Formula	Symmetry	Functional	Excess enthalpy over a mechanical mixture of I-42m AgHg2InS4 and I-42m AgHg2InSe4 [meV/atom]
AgHg2InSeS3	Cm	DFT-HSE06	2.522